gas-phase reaction [In(NH2)]2 → 2 In(NH2) by CCSD(T)//PBE0-D3(BJ) (remark: not checked against measurements) => Δ_dissH(298 K) 118.8 kJ mol⁻¹